## Mn3Fe4V6O24 (space group P-1), (010) surface, ending in O (out of FeO3) over FeO2 (out of FeO3) and V, from the bulk band edges
HSE06 results
E_vac − E_VBM: 7.0 eV